LAK run on Ag2HgBr2I2 in P1, +0.75% biaxial strain in the (010) plane finished: theoretical minimum vertical band gap = 1.660 eV
DD-RSH-CAM run on KLiPdF6 in P312, at the lattice parameters of RbLiPdF6 finished: theoretical minimum vertical band gap = 9.464 eV